DFT results

According to PBEsol ΔSCF on r²SCAN+rVV10 geometries, a Cl atom (in Cl2HSi; bonded to Si) of reacted SiHCl3 (split into Cl2HSi (on Ga and N) and Cl (on Ga)) on clean GaN(10-10) surface (at a coverage of 1.01/nm²) (remark: its lab check passed, but had no case like this; other products may be lower) has a core-level Cl 2p3/2 binding energy (from the vacuum level of the adsorbate-free surface, calibrated to one measured line) of 204.86 eV.
At the r²SCAN+rVV10 on rescaled r²SCAN geometries level, H trapped at a vacancy of N in tetragonal Nb4N3 (space group I4/mmm, No. 139) (lowest-energy N site, H coordinated by 6 Nb, vacancy formation energy included, H referenced to H2 gas and N to the pure element) (remark: not checked against measurements; a site further from the vacancy may bind it more) shows a solution energy (without zero-point energy) of 2.09 eV and a solution energy (with zero-point energy from r2SCAN) of 2.13 eV.